Computed values

- rhombohedral LiLa2FeO6 [#148]: PBEsol+DMFT (remark: not the ground state) largest long-lived d-shell local moment in the paramagnetic state 2.819 μ_B, largest instantaneous d-shell magnetic moment 3.089 μ_B
- rhombohedral Co2Al5 [#166], (11-20) face, thickness t = 5.5 Å: PBEsol+DMFT largest long-lived d-shell local moment in the paramagnetic state 0.811 μ_B, largest instantaneous d-shell magnetic moment 1.509 μ_B, quasiparticle mass enhancement factor m*/mb 2.063
- perovskite zinc metagermanate [#62], Ti substitutional on Ge, 1 out of 8: PBEsol+DMFT largest long-lived d-shell local moment in the paramagnetic state 0.008 μ_B, largest instantaneous d-shell magnetic moment 1.174 μ_B
- cubic Ti3Sb [#221]: PBEsol+DMFT largest long-lived d-shell local moment in the paramagnetic state 0.346 μ_B, largest instantaneous d-shell magnetic moment 1.692 μ_B, quasiparticle mass enhancement factor m*/mb 1.357
- Ta2NbW13 [Amm2]: PBEsol+DMFT largest long-lived d-shell local moment in the paramagnetic state 0.040 μ_B, largest instantaneous d-shell magnetic moment 1.698 μ_B, quasiparticle mass enhancement factor m*/mb 1.006
- CoAg3C6N6 [P-31m]: PBEsol+DMFT largest long-lived d-shell local moment in the paramagnetic state 0.000 μ_B, largest instantaneous d-shell magnetic moment 1.264 μ_B
- β-niobium hemicarbide, (10-10) face, thickness t = 6.2 Å: PBEsol+DMFT largest long-lived d-shell local moment in the paramagnetic state 0.102 μ_B, largest instantaneous d-shell magnetic moment 1.688 μ_B, quasiparticle mass enhancement factor m*/mb 1.093
- cubic Fe11Si5 [#221], Ge substitutional on Si (site 2 of 3), 1 out of 10: PBEsol+DMFT largest long-lived d-shell local moment in the paramagnetic state 2.354 μ_B, largest instantaneous d-shell magnetic moment 2.613 μ_B
- tetragonal HfTiZnGa [#119], (100) face, thickness t = 4.1 Å: PBEsol+DMFT largest long-lived d-shell local moment in the paramagnetic state 1.068 μ_B, largest instantaneous d-shell magnetic moment 1.880 μ_B
- cubic Fe3Ni20B6 [#225]: PBEsol+DMFT largest long-lived d-shell local moment in the paramagnetic state 2.789 μ_B, largest instantaneous d-shell magnetic moment 2.938 μ_B
- hexagonal TiAuAl [#187], (11-20) face, thickness t = 4.3 Å: PBEsol+DMFT largest long-lived d-shell local moment in the paramagnetic state 0.563 μ_B, largest instantaneous d-shell magnetic moment 1.741 μ_B, quasiparticle mass enhancement factor m*/mb 1.333
- cubic WCr2 [#227], Ni substitutional on Cr, 1 out of 16: PBEsol+DMFT largest long-lived d-shell local moment in the paramagnetic state 0.263 μ_B, largest instantaneous d-shell magnetic moment 1.946 μ_B